Computed values

Q: What does SevenNet-l3i5 (machine-learned potential) give for neutral oxygen at an interstitial site in Au$_{2}$Ag (I4/mmm) (27-atom supercell, Ag-rich conditions)?
A: The formation energy E$_{f}$ is 0.6 eV.